Calculated properties

Task: estimate the optB88-vdW//rev-vdW-DF2 result for the reaction CH3OH* → CH2OH* + H* on Rh(111) precovered with 1.9 acac per nm² (1.57 nm² cell, acac: acetylacetonate) (remark: the same calculation in rev-vdW-DF2 missed its lab check on clean surfaces' barriers; the barrier may be too high, as the path starts above the reactants' lowest state; any barrier to entering the layer is left out).
Answer: apparent activation energy relative to the gas-phase reactant -0.17 eV

Q: What does PBEsol on HSE06 geometries give for the (Li(Ga) + P(N)) complex in GaN (charge +1, spin 1/2, about C1 symmetry, nucleus: P with 1 N at 1.75 Å, 1 Li at 2.28 Å and 2 Ga at 2.32 to 2.33 Å, part of the defect and with the most spin) (remark: this charge is never the stable one)?
A: The integrated spin magnetization in the atom's Voronoi volume is 0.388 electrons.

Q: What does G0W0@ωB97X-D3(BJ)//ωB97X-D3(BJ) give for gaseous CoCl2(thf) (name: dichloro(tetrahydrofuran)cobalt) (remark: not checked against measurements)?
A: The BE of occupied level 37 (levels counted from the highest, degeneracies grouped) is 26.1 eV and the BE of occupied level 38 (levels counted from the highest, degeneracies grouped) is 33.3 eV.

Task: estimate the optB88-vdW on rev-vdW-DF2 geometries result for an ordered monolayer of the alkyne C20H38 (R-C≡CH → RCC* + ½ H2, R = octadecyl) on bare Co(0001) surface (areal density 5.44 nm⁻², 2-molecule supercell) (remark: not checked against measurements; noisy by about 0.05 eV).
Answer: bare-substrate work function 5.24 eV

Q: What does PBEsol ΔSCF on r2SCAN+rVV10 geometries give for a C atom (bonded to H, O and 2 C; one of 4 alike) of intact adsorbed Ti(OiPr)4 on bare β-Si3N4(0001) (coverage 0.67 per nm²) (remark: not checked against measurements; the surface is metastable, as it has a lower form)?
A: The core-level C 1s binding-energy shift (relative to C bonded to H, O and 2 C in gaseous Ti(OiPr)4) is 0.63 eV.

Q: What does DFT-HSE06 give for Pt on Nb's site in B-Nb2O5 (space group C2/c) (remark: a lower state may be missing; a further charge may be stable)?
A: The minimum stable charge q_min is -3 e.

Task: estimate the r2SCAN ΔSCF on r2SCAN+rVV10 geometries result for a C atom (bonded to 3 H and Al) of intact adsorbed AlMeCl2 on hydroxylated monoclinic HfO₂(-111) surface (2.3 terminal OH/nm², 2.3 bridging OH/nm²) (adsorbed at an areal density of 0.76/nm²) (remark: not checked against measurements; a bond of the surface opens).
Answer: core-level C 1s binding-energy shift (relative to C bonded to 3 H and Al in gaseous AlMeCl2) -2.60 eV, initial-state part of the C 1s shift (relative to C bonded to 3 H and Al in gaseous AlMeCl2) -1.62 eV and final-state (screening) part of the C 1s shift (relative to C bonded to 3 H and Al in gaseous AlMeCl2) -0.98 eV

Q: What does DFT-HSE06 give for Co(In) in bixbyite In₂O₃ (space group Ia-3) (charge -1, spin 3/2, on the In site with 6 O at a mean 2.19 Å, about C2 symmetry, nucleus: In with 6 O at 2.15 to 2.24 Å, 3.32 Å from the atom with the most spin, mean of 2 alike) (remark: the sign means little, as η is near 1)?
A: The quadrupolar coupling constant CQ of ¹¹⁵In is -94.7 MHz and the nuclear quadrupole coupling asymmetry η is 0.97.

Q: What does DFT (LDA) give for the P21/c monoclinic phase of HfO₂ with Sr dopants on 3.12% of cation sites and Nb co-dopants on 6.25% (relaxed lattice parameters and positions (zero stress), one Hf₂₉Nb₂SrO₆₄ SQS, no configurational averaging) (remark: not checked against measurements)?
A: The ΔE vs. Pca2_1 is -42.9 meV per formula unit.

Q: What does DD-r2SCAN give for the (Ca(Al) + Hᵢ) complex in AlN (spin state with total moment 1 μB for defect charge -1 and 0 μB for defect charge -2) (remark: one charge is never the lowest (negative U); the pair isn't bound at some charges; from an extrapolated curve; such barriers missed their lab check, and real ones can be far lower)?
A: The classical hole trapping barrier from configuration-coordinate potential energy curves, defect charge -2 before capture is 1.62 eV.

Task: estimate the transition-state theory with Eckart tunneling on ωB97M-V//ωB97X-D3(BJ) result for the Si(CH₂)(CH₃)₃ + HCl abstraction channel of the gas-phase Cl + Si(CH₃)₄ reaction.
Answer: log10 k at 100 °C (high-pressure limit, k in cm³ molecule⁻¹ s⁻¹) -9.7, log10 k at 200 °C (high-pressure limit, k in cm³ molecule⁻¹ s⁻¹) -9.9, log10 k at 300 °C (high-pressure limit, k in cm³ molecule⁻¹ s⁻¹) -10.0 and log10 k at 400 °C (high-pressure limit, k in cm³ molecule⁻¹ s⁻¹) -10.1

Task: estimate the r2SCAN+rVV10//rev-vdW-DF2 result for adsorbed CHNH on θ-CuAl₂(101) with mixed Al/Cu termination (remark: the same calculation in rev-vdW-DF2 missed its lab check).
Answer: formation energy referenced to gas-phase CH₄, NH₃ and H₂ 1.48 eV